Within HSE06+SOC, p-type transport in KInP2S7 (C2) is found to have a Seebeck coefficient at 300 K (doping 1e+18 per cm³) of 640 μV/K, a Seebeck coefficient at 300 K (doping 1e+19 per cm³) of 441 μV/K, a Seebeck coefficient at 300 K (doping 1e+20 per cm³) of 245 μV/K and a Seebeck coefficient at 300 K (doping 1e+21 per cm³) of 67 μV/K.

In6Se7 (P21/m) was studied in r²SCAN+rVV10, where its rms displacement at 298 K (In, a) equals 0.137 Å, its rms displacement at 298 K (In, b) equals 0.128 Å, its rms displacement at 298 K (In, c) equals 0.143 Å, its rms displacement at 298 K (Se, a) equals 0.123 Å, its rms displacement at 298 K (Se, b) equals 0.108 Å and its rms displacement at 298 K (Se, c) equals 0.119 Å.

Within r²SCAN+U, Cs3Mo4O4(PO4)3 (P1) is found to have an isochoric specific heat at 298 K of 0.406 J/(g K).

Pt5GaP (P4/mmm) was studied in HSE06+SOC, where its undoped Seebeck coefficient with scattering by density of states (300 K) equals -7 μV/K, its undoped Seebeck coefficient with scattering by density of states (600 K) equals 0 μV/K and its undoped Seebeck coefficient with scattering by density of states (900 K) equals 5 μV/K.

Sr2AgSbO6 (P2_1/c) was studied in r2SCAN (remark: without LO-TO splitting), where its highest zone-center phonon equals 698 cm⁻¹.

Within r2SCAN, Sr5Ag2O8 (I4/mmm) is found to have a rms displacement along one axis at 0 K (Ag) of 0.034 Å, a rms displacement along one axis at 0 K (Sr) of 0.041 Å and a rms displacement along one axis at 0 K (O) of 0.059 Å.

Within r²SCAN+rVV10, defect chalcopyrite HgIn2Te4 (calculated at 300 K) is found to have a lattice thermal conductivity (a) of 1.5 W/(m K), a lattice thermal conductivity (b) of 1.5 W/(m K) and a lattice thermal conductivity (c) of 1.5 W/(m K).

Within r2SCAN, CaCuP (P6_3/mmc) is found to have a vibrational free energy (50 K) of 36 meV/atom, a vibrational free energy (100 K) of 33 meV/atom, a vibrational free energy (200 K) of 18 meV/atom, a vibrational free energy (298 K) of -8 meV/atom, a vibrational free energy (600 K) of -129 meV/atom and a vibrational free energy (1000 K) of -349 meV/atom.